Calculations on a vacancy of Ga in β-Ga2O3 (space group C2/m) (charge 0, spin 1/2, on the Ga site with 4 O at a mean 1.84 Å, about C1 symmetry, nucleus: Ga with 6 O at 1.92 to 2.20 Å, 2.2 Å from the atom with the most spin) with DD-PBE0 on HSE06 geometries (remark: this charge is never the stable one; the sign means little, as η is near 1) yield a nuclear quadrupole coupling constant (NQCC) of gallium-69 of -19.9 MHz.
Calculations on interstitial Ti in wurtzite GaN (space group P63mc) (charge +3, spin 1/2, about Cs symmetry, nucleus: Ga with 4 N at 1.84 to 2.04 Å and 1 Ti at 2.51 Å, 2.51 Å from the atom with the most spin, mean of 2 alike) with r²SCAN on HSE06 geometries yield a nuclear quadrupole coupling constant (NQCC) of gallium-69 of -50.2 MHz and an atomic spin population (Voronoi partitioning) of 0.006 electrons.
With PBEsol on HSE06 geometries, we obtain for the Ga-Zn pair (Ga_Zn–Zn_Ga) in InGaZnO4 (IGZO) (space group P2/m, No. 10) (Ga and Zn ordered in rows, charge +1, spin 1/2, about C1 symmetry, nucleus: Ga with 5 O at 1.88 to 2.01 Å, 1.95 Å from the atom with the most spin) a nuclear quadrupole coupling constant (NQCC) of gallium-69 of 16.3 MHz and an atomic spin population (Voronoi partitioning) of -0.005 electrons.